r²SCAN predicts that GaMgNi₂ (Fm-3m) has a calculated density of 7.03 g/cc, an energy above the convex hull of competing phases of 41 meV atom⁻¹, an atomisation energy per atom of 3.76 eV per atom and a DOS at EF of 0.56 per eV per atom.
r²SCAN predicts that Cu₉Rb₂S₆ (C2) has a calculated density of 5.21 g/cc, an energy above the convex hull of competing phases of 49 meV atom⁻¹, an atomisation energy per atom of 3.65 eV per atom and a DOS at EF of 0.39 per eV per atom.
r2SCAN+rVV10 gives Pb5V3O12Cl (P63/m) a calculated density of 7.04 g/cc, an energy above the convex hull of competing phases of -22 meV atom⁻¹ and an atomisation energy per atom of 5.23 eV per atom. When it is measured, the density is 6.9 g/cm³ (vanadinite, specific gravity of mineral).
r²SCAN predicts that LiCl·H₂O (Imma) has a calculated density of 1.79 g/cc, an energy above the convex hull of competing phases of 7 meV atom⁻¹ and an atomisation energy per atom of 3.55 eV per atom. When LiCl(H2O) (tetragonal, P42/nmc) is measured, the density is 1.78 g/cm³.